Relaxed structures from a DFT study of Ge on P's site at the In core of the 90° Shockley partial in InP (F-43m)

They can include metastable forms and reference structures, such as a clean host or a free molecule. Learned potentials proposed many of the starting structures, and made any amorphous part.

The defect in the dipole's cell (GeIn288P287, charge -1), relaxed in r2SCAN:
576
Lattice="20.4103 -20.5032 0.021 22.9027 20.5032 -0.0398 0 0 16.707" pbc="T T T"
P 11.424 -10.681 0.031
P 21.137 -7.259 0.002
P 28.302 -7.268 0
In 8.963 -6.359 0.008
In 23.546 -6.397 -0.001
In 30.701 -6.436 0.022
P 30.781 -3.869 0.008
P 37.689 -3.933 -0.001
P 8.842 -3.81 0.039
P 16.503 -3.841 0
P 23.699 -3.836 -0.005
In 3.951 -2.978 0.005
In 18.939 -2.985 0.001
P 19.373 -0.45 -0.006
In 1.099 0.427 0.006
In 8.176 0.41 0.033
P 36.875 2.933 -0.006
P 22.077 2.992 -0.01
In 17.374 3.897 -0.007
In 24.491 3.869 -0.013
P 17.441 6.442 0.004
P 24.603 6.423 -0.006
P 31.885 6.36 0.041
In 34.311 7.248 -0.002
In 19.832 7.281 -0.005
In 27.023 7.273 -0.001
P 12.647 9.787 -0.015
P 19.842 9.832 0.004
P 27.057 9.832 -0.007
In 15.04 10.621 0.031
In 22.237 10.695 -0.01
In 29.478 10.697 0.004
P 22.182 13.251 -0.015
P 29.444 13.255 -0.018
In 17.39 14.022 -0.004
In 24.59 14.108 -0.023
P 24.439 16.663 -0.033
In 19.635 17.492 -0.032
P 3.517 -0.438 0.069
In 31.868 3.784 0.114
P 15.004 13.171 0.088
In 14.545 0.587 0.19
In 33.182 -3.09 0.287
P 33.929 -0.62 0.901
In 12.049 0.584 1.451
P 36 -0.632 1.742
P 12.755 -3.716 1.923
In 12.675 -6.293 2.029
P 30.053 -0.499 2.006
In 25.393 0.449 1.991
In 40.84 0.448 2.041
P 11.424 3.032 2.007
In 6.752 3.897 2.032
In 13.784 3.934 2.045
In 9.062 7.275 2.028
P 22.829 20.058 2.049
P 17.619 -17.507 2.09
In 20.031 -16.647 2.095
P 19.909 -14.093 2.092
P 27.077 -14.057 2.066
In 15.03 -13.263 2.099
In 22.316 -13.238 2.092
P 15.038 -10.686 2.095
P 22.283 -10.681 2.088
P 29.446 -10.683 2.076
In 31.856 -9.905 2.087
In 10.221 -9.758 2.116
In 17.464 -9.821 2.096
In 24.683 -9.821 2.087
P 31.843 -7.365 2.092
P 17.521 -7.256 2.1
P 24.721 -7.265 2.085
P 10.236 -7.177 2.103
In 19.945 -6.402 2.093
In 27.12 -6.423 2.084
P 27.23 -3.864 2.075
P 5.218 -3.807 2.106
P 20.109 -3.842 2.1
In 36.51 -3.145 2.101
In 22.529 -2.966 2.081
In 29.624 -3.04 2.094
In 7.654 -2.918 2.148
In 15.279 -2.932 2.058
P 15.907 -0.443 2.116
P 22.955 -0.425 2.059
In 4.779 0.428 2.129
In 18.278 0.423 2.106
P 4.387 2.978 2.07
P 18.508 2.982 2.081
P 25.713 2.995 2.062
In 35.545 3.719 2.082
In 28.166 3.83 2.073
In 20.899 3.854 2.082
P 35.51 6.312 2.072
P 21.007 6.411 2.085
P 28.246 6.396 2.082
P 13.839 6.47 2.08
In 30.68 7.248 2.132
In 16.243 7.257 2.092
In 23.407 7.284 2.084
P 16.244 9.804 2.115
P 23.439 9.842 2.082
P 30.709 9.827 2.096
In 18.634 10.659 2.093
In 25.851 10.705 2.08
P 18.583 13.212 2.095
P 25.814 13.265 2.071
In 20.97 14.084 2.076
In 28.235 14.137 2.072
P 20.827 16.64 2.06
In 23.215 17.511 2.052
In 34.223 -6.545 2.222
P 7.232 -0.376 2.254
P 33.034 2.883 2.252
P 34.162 -4.006 2.408
In 32.354 0.416 2.652
P 12.314 -0.417 3.852
In 28.834 0.431 4.038
In 37.08 0.423 3.993
In 11.649 -2.888 4.086
P 26.452 -0.438 4.13
P 39.555 -0.44 4.056
P 14.923 2.97 4.119
P 7.872 3.107 4.141
In 39.286 3.839 4.131
In 10.265 3.93 4.107
P 10.254 6.476 4.118
P 24.43 16.651 4.142
In 19.629 17.524 4.133
P 21.223 -17.518 4.181
In 23.626 -16.661 4.183
P 16.275 -14.105 4.18
P 23.502 -14.105 4.179
In 18.696 -13.245 4.179
In 25.897 -13.25 4.172
P 11.424 -10.681 4.196
P 18.678 -10.686 4.178
P 25.85 -10.697 4.174
In 28.248 -9.875 4.168
In 13.836 -9.763 4.173
In 21.09 -9.828 4.176
P 21.143 -7.27 4.175
P 28.248 -7.332 4.174
P 13.864 -7.181 4.152
In 30.66 -6.597 4.187
In 16.313 -6.363 4.183
In 23.546 -6.402 4.172
In 9.039 -6.231 4.194
P 30.641 -4.072 4.166
P 37.695 -3.908 4.204
P 16.437 -3.8 4.19
P 23.694 -3.846 4.167
P 9.071 -3.628 4.2
In 3.936 -2.99 4.184
In 18.901 -2.964 4.178
In 26.096 -2.985 4.162
P 3.531 -0.445 4.174
P 19.367 -0.432 4.234
In 1.13 0.433 4.151
In 14.711 0.395 4.192
In 21.795 0.438 4.176
P 29.36 2.95 4.183
P 22.091 2.99 4.164
P 36.848 2.965 4.15
In 17.31 3.827 4.162
In 24.506 3.861 4.154
P 17.409 6.387 4.18
P 24.62 6.423 4.165
P 31.881 6.355 4.244
In 19.803 7.248 4.172
In 34.313 7.239 4.164
In 12.65 7.281 4.167
In 27.039 7.289 4.166
P 12.639 9.823 4.174
P 19.829 9.805 4.177
P 27.084 9.856 4.165
In 15.048 10.608 4.211
In 22.225 10.678 4.171
In 29.508 10.744 4.176
P 22.175 13.236 4.164
P 29.512 13.323 4.159
In 17.391 14.039 4.188
In 24.579 14.097 4.158
In 31.852 3.777 4.333
P 15.024 13.149 4.264
In 8.352 0.585 4.382
In 32.927 -3.128 4.489
P 32.255 -0.638 5.128
In 10.838 0.579 5.658
P 30.177 -0.633 5.949
P 36.118 -0.505 6.138
In 40.812 0.432 6.146
In 29.585 -3.127 6.239
In 25.364 0.463 6.245
P 11.429 3.033 6.173
In 20.89 3.84 6.249
In 13.819 3.851 6.222
In 28.132 3.861 6.245
P 13.833 6.41 6.237
In 9.064 7.271 6.219
P 25.805 13.248 6.244
In 20.971 14.093 6.249
In 28.224 14.114 6.246
P 20.823 16.651 6.224
In 23.211 17.523 6.224
P 22.838 20.074 6.191
P 17.595 -17.518 6.262
In 20.015 -16.66 6.266
P 19.899 -14.102 6.27
P 27.077 -14.063 6.273
In 15.072 -13.22 6.269
In 22.308 -13.248 6.267
P 15.055 -10.655 6.257
P 22.275 -10.689 6.268
P 29.447 -10.683 6.259
In 31.851 -9.883 6.288
In 10.223 -9.761 6.282
In 17.48 -9.811 6.264
In 24.674 -9.829 6.26
P 17.534 -7.253 6.256
P 24.707 -7.275 6.264
P 31.843 -7.342 6.299
P 10.235 -7.179 6.279
In 27.109 -6.452 6.265
In 19.955 -6.401 6.261
In 12.674 -6.295 6.266
P 27.193 -3.897 6.262
P 5.196 -3.837 6.263
P 20.115 -3.846 6.252
P 12.744 -3.711 6.271
In 36.502 -3.053 6.277
In 22.534 -2.974 6.256
In 7.618 -2.924 6.257
In 15.248 -2.915 6.302
P 6.987 -0.433 6.314
P 22.961 -0.436 6.26
In 4.62 0.422 6.298
In 18.12 0.429 6.307
P 4.378 2.984 6.258
P 18.486 2.977 6.254
P 25.694 3.007 6.253
In 35.638 3.842 6.278
In 6.753 3.888 6.257
P 21.002 6.402 6.258
P 28.236 6.419 6.263
P 35.559 6.399 6.252
In 16.228 7.24 6.27
In 23.405 7.27 6.252
In 30.667 7.275 6.308
P 16.24 9.791 6.296
P 23.436 9.83 6.256
P 30.704 9.846 6.272
In 18.633 10.645 6.265
In 25.849 10.689 6.254
P 18.591 13.197 6.266
In 34.234 -6.535 6.368
P 15.662 -0.376 6.415
P 33.218 2.939 6.432
P 34.187 -3.991 6.486
In 33.842 0.464 6.824
P 10.569 -0.436 8.039
In 29.131 0.437 8.192
In 37.357 0.402 8.17
In 25.892 -13.203 8.348
P 25.87 -10.652 8.35
In 28.275 -9.824 8.346
P 13.897 -7.227 8.33
In 16.334 -6.392 8.349
P 8.843 -3.808 8.343
P 16.501 -3.84 8.34
P 23.699 -3.836 8.349
In 18.938 -2.984 8.346
In 26.104 -2.959 8.343
In 11.265 -2.911 8.273
P 39.741 -0.455 8.281
P 19.373 -0.45 8.341
P 26.647 -0.432 8.26
In 21.772 0.443 8.327
P 36.875 2.933 8.347
P 7.93 2.988 8.32
P 22.077 2.992 8.341
P 29.393 2.977 8.311
P 15.003 3.104 8.334
In 10.291 3.891 8.273
In 17.376 3.898 8.348
In 24.491 3.869 8.34
In 39.289 3.854 8.325
P 10.252 6.441 8.3
P 24.603 6.423 8.347
In 12.654 7.244 8.325
In 34.311 7.249 8.344
In 19.833 7.282 8.349
P 12.647 9.787 8.339
P 27.057 9.832 8.349
In 22.238 10.695 8.344
P 22.182 13.251 8.338
P 29.444 13.256 8.344
In 17.39 14.022 8.35
In 24.589 14.107 8.335
P 24.437 16.662 8.309
In 19.635 17.492 8.323
P 21.21 -17.519 8.356
In 23.608 -16.653 8.358
P 16.278 -14.091 8.362
P 23.505 -14.093 8.355
In 18.698 -13.235 8.361
P 11.424 -10.679 8.369
P 18.673 -10.674 8.359
In 13.843 -9.794 8.351
In 21.087 -9.819 8.356
P 21.138 -7.259 8.356
P 28.302 -7.268 8.355
In 8.963 -6.358 8.378
In 23.546 -6.397 8.354
In 30.701 -6.436 8.376
P 30.781 -3.868 8.363
P 37.689 -3.933 8.353
In 3.948 -2.979 8.36
P 3.515 -0.438 8.415
In 1.099 0.428 8.353
In 8.175 0.408 8.392
P 17.443 6.443 8.357
P 31.885 6.36 8.393
In 27.023 7.273 8.354
P 19.842 9.833 8.356
In 15.04 10.621 8.385
In 29.478 10.697 8.366
P 15.004 13.171 8.441
In 14.542 0.588 8.55
In 31.868 3.784 8.467
In 33.183 -3.09 8.642
P 33.93 -0.619 9.256
In 12.055 0.588 9.827
P 36.001 -0.632 10.097
P 12.783 -3.708 10.278
In 25.391 0.447 10.344
P 17.619 -17.507 10.443
In 20.031 -16.646 10.447
P 19.909 -14.092 10.446
P 27.078 -14.063 10.42
In 22.315 -13.237 10.443
P 15.035 -10.684 10.448
P 22.283 -10.679 10.441
P 29.446 -10.684 10.43
In 31.856 -9.906 10.441
In 17.46 -9.819 10.449
In 24.683 -9.821 10.442
P 31.843 -7.366 10.446
P 24.72 -7.265 10.44
In 19.941 -6.401 10.446
In 27.12 -6.423 10.438
In 12.663 -6.285 10.383
P 27.229 -3.864 10.429
P 5.203 -3.806 10.444
P 20.104 -3.84 10.45
In 22.525 -2.966 10.433
In 29.623 -3.04 10.447
In 15.287 -2.928 10.403
P 30.053 -0.499 10.36
P 22.953 -0.425 10.41
In 40.844 0.448 10.393
P 4.378 2.992 10.423
P 11.426 3.039 10.363
P 18.512 2.984 10.435
P 25.712 2.994 10.415
In 35.545 3.722 10.434
In 28.165 3.828 10.426
In 6.752 3.889 10.388
In 13.787 3.937 10.399
In 20.902 3.855 10.435
P 35.508 6.316 10.422
P 21.008 6.412 10.438
P 28.245 6.392 10.435
P 13.84 6.473 10.434
In 9.061 7.274 10.383
In 16.245 7.26 10.446
In 23.407 7.283 10.438
P 23.438 9.841 10.435
In 18.636 10.66 10.447
In 25.849 10.705 10.437
P 18.585 13.213 10.448
P 25.814 13.264 10.426
In 20.972 14.086 10.43
In 28.237 14.14 10.443
P 20.833 16.642 10.412
In 23.223 17.512 10.404
P 22.833 20.059 10.4
In 15.029 -13.261 10.452
In 10.224 -9.764 10.461
P 17.517 -7.253 10.454
P 10.237 -7.199 10.454
In 36.512 -3.145 10.456
In 7.643 -2.915 10.496
P 15.917 -0.439 10.467
In 4.764 0.446 10.478
In 18.284 0.425 10.457
In 30.678 7.246 10.485
P 16.245 9.807 10.468
P 30.709 9.82 10.451
In 34.224 -6.545 10.576
P 7.194 -0.365 10.586
P 33.034 2.884 10.605
P 34.164 -4.006 10.763
In 32.353 0.417 11.006
P 12.36 -0.406 12.212
In 37.083 0.426 12.346
In 11.643 -2.866 12.436
P 39.559 -0.439 12.41
In 28.833 0.43 12.392
P 21.219 -17.517 12.535
In 23.618 -16.651 12.536
P 16.274 -14.103 12.534
P 23.5 -14.097 12.532
In 25.899 -13.253 12.525
In 18.694 -13.243 12.533
P 11.421 -10.683 12.549
P 18.675 -10.684 12.531
P 25.851 -10.699 12.527
In 28.249 -9.876 12.522
In 13.829 -9.757 12.526
In 21.087 -9.827 12.53
P 21.14 -7.269 12.528
P 28.248 -7.332 12.528
P 13.858 -7.177 12.505
In 30.66 -6.597 12.54
In 16.305 -6.358 12.536
In 23.543 -6.401 12.525
P 30.641 -4.072 12.519
P 16.438 -3.796 12.543
P 23.69 -3.845 12.52
In 3.948 -2.987 12.538
In 18.899 -2.964 12.531
In 26.093 -2.985 12.515
P 3.531 -0.44 12.529
P 26.449 -0.439 12.483
In 1.132 0.433 12.505
In 14.735 0.412 12.548
In 21.795 0.437 12.53
P 29.359 2.948 12.537
P 14.934 2.983 12.473
P 22.09 2.988 12.518
P 36.847 2.968 12.503
P 7.87 3.092 12.495
In 17.319 3.835 12.516
In 39.286 3.841 12.484
In 10.26 3.926 12.463
In 24.505 3.857 12.508
P 17.412 6.394 12.533
P 24.615 6.418 12.518
P 10.253 6.473 12.472
In 34.312 7.24 12.518
In 12.649 7.28 12.521
In 19.806 7.252 12.526
In 27.033 7.28 12.52
P 12.639 9.822 12.527
P 19.83 9.808 12.53
P 27.076 9.843 12.519
In 22.225 10.681 12.524
In 29.497 10.736 12.529
P 22.176 13.238 12.517
P 29.515 13.299 12.513
In 17.393 14.04 12.542
In 24.581 14.1 12.511
P 24.437 16.655 12.496
In 19.635 17.524 12.487
In 9.044 -6.205 12.55
P 37.7 -3.907 12.558
Ge 9.092 -3.582 12.559
P 19.37 -0.432 12.587
P 31.881 6.352 12.598
In 15.048 10.608 12.565
P 15.025 13.149 12.618
In 8.326 0.554 12.73
In 31.851 3.776 12.687
In 32.927 -3.128 12.842
P 32.255 -0.638 13.481
In 10.829 0.567 13.98
P 30.176 -0.633 14.302
P 36.119 -0.505 14.491
In 40.815 0.432 14.501
P 11.425 3.023 14.525
P 22.841 20.074 14.548
P 17.595 -17.518 14.616
In 20.014 -16.66 14.621
P 19.898 -14.102 14.624
P 27.078 -14.069 14.627
In 15.07 -13.217 14.622
In 22.307 -13.247 14.623
P 15.051 -10.653 14.61
P 22.274 -10.688 14.621
P 29.447 -10.684 14.613
In 31.851 -9.884 14.641
In 10.227 -9.77 14.646
In 17.476 -9.809 14.617
In 24.674 -9.829 14.612
P 17.53 -7.251 14.609
P 24.706 -7.274 14.616
P 10.238 -7.206 14.636
In 27.108 -6.452 14.618
In 19.951 -6.4 14.615
In 12.662 -6.288 14.619
P 27.192 -3.897 14.615
P 5.188 -3.833 14.631
P 20.111 -3.845 14.608
P 12.772 -3.707 14.622
In 29.584 -3.127 14.592
In 36.504 -3.052 14.63
In 22.531 -2.975 14.611
In 7.615 -2.91 14.615
P 22.96 -0.436 14.616
In 25.363 0.462 14.6
P 4.369 2.999 14.611
P 18.49 2.978 14.609
P 25.693 3.005 14.608
In 13.813 3.849 14.573
In 20.892 3.841 14.603
In 35.637 3.844 14.633
In 6.753 3.88 14.608
In 28.131 3.858 14.599
P 13.833 6.409 14.591
P 21.002 6.402 14.612
P 28.235 6.415 14.617
P 35.557 6.401 14.609
In 16.227 7.24 14.623
In 9.063 7.269 14.572
In 23.405 7.27 14.605
P 23.435 9.829 14.61
P 30.705 9.838 14.624
In 18.633 10.645 14.619
In 25.847 10.69 14.605
P 18.592 13.197 14.62
P 25.806 13.247 14.597
In 20.972 14.093 14.602
In 28.227 14.118 14.582
P 20.829 16.653 14.579
In 23.22 17.523 14.58
P 31.843 -7.342 14.653
In 34.235 -6.535 14.721
In 15.256 -2.917 14.666
P 6.959 -0.416 14.69
In 4.607 0.442 14.657
In 18.128 0.431 14.663
In 30.666 7.272 14.662
P 16.241 9.791 14.65
P 34.188 -3.991 14.839
P 15.675 -0.376 14.771
P 33.218 2.939 14.786
In 33.842 0.464 15.177
P 10.565 -0.439 16.372
In 29.131 0.436 16.546
In 37.357 0.402 16.524
In 11.262 -2.913 16.595
P 39.74 -0.455 16.634
P 26.647 -0.432 16.614
In 10.293 3.888 16.622
P 21.21 -17.519 16.712
In 23.609 -16.653 16.718
P 16.277 -14.091 16.715
P 23.505 -14.093 16.712
In 18.698 -13.235 16.714
In 25.892 -13.203 16.698
P 18.673 -10.674 16.711
P 25.87 -10.652 16.702
In 13.844 -9.794 16.708
In 21.087 -9.819 16.709
In 28.275 -9.824 16.698
P 13.898 -7.228 16.681
In 16.335 -6.393 16.705
In 26.104 -2.959 16.696
In 21.773 0.443 16.684
P 7.93 2.99 16.679
P 29.393 2.977 16.666
P 15 3.103 16.686
In 39.289 3.854 16.678
P 10.253 6.439 16.653
In 12.654 7.243 16.678
